HSE06 gives Ba3Sb2S7 in C2/c a calculated direct gap Eg^dir of 2.84 eV, a calculated electronic band gap Eg with SOC included of 2.76 eV and a calculated direct gap Eg,dir with spin-orbit coupling included of 2.83 eV.
r2SCAN predicts that La3Mg2SbO9 in P21/c has a calculated direct gap Eg^dir of 4.40 eV and a calculated electronic band gap Eg with SOC included of 4.40 eV.
HSE06 predicts that CsK4I5 in Immm has a calculated direct gap Eg^dir of 4.94 eV, a calculated electronic band gap Eg with SOC included of 4.60 eV and a calculated direct gap Eg,dir with spin-orbit coupling included of 4.60 eV.
HSE06 predicts that NaInSiF6 in P312 has a calculated direct gap Eg^dir of 5.46 eV and a calculated electronic band gap Eg with SOC included of 5.27 eV.
HSE06 predicts that SrCoAsO6 in P312 has a calculated direct gap Eg^dir of 2.24 eV.
HSE06 predicts that Ra2AgF6 in Cmce has a calculated direct gap Eg^dir of 2.91 eV and a calculated electronic band gap Eg with SOC included of 2.69 eV.
HSE06 predicts that LiNpO2(AsO4) in P-1 has a calculated direct gap Eg^dir of 3.80 eV.
HSE06 predicts that Tl2GeTe3O12 in R-3m has a calculated direct gap Eg^dir of 3.11 eV, a calculated electronic band gap Eg with SOC included of 2.69 eV and a calculated direct gap Eg,dir with spin-orbit coupling included of 3.12 eV.
r2SCAN gives FrAu in Pm-3m a calculated direct gap Eg^dir of 1.81 eV, a calculated electronic band gap Eg with SOC included of 1.24 eV and a calculated direct gap Eg,dir with spin-orbit coupling included of 1.68 eV.
HSE06 gives Cd4ZnSe5 in R3m a calculated direct gap Eg^dir of 1.57 eV, a calculated electronic band gap Eg with SOC included of 1.43 eV and a calculated direct gap Eg,dir with spin-orbit coupling included of 1.43 eV.
r2SCAN gives Ba2NiN2 in I4/mmm a calculated direct gap Eg^dir of 1.03 eV.
HSE06 gives 33R-silicon carbide a calculated direct gap Eg^dir of 4.12 eV and a calculated electronic band gap Eg with SOC included of 2.88 eV. In experiments on it, the band gap is 3.0 eV (33R, 4.2 K). In experiments on SiC (cubic, F-43m), the smallest direct gap is 6.0 eV (300 K).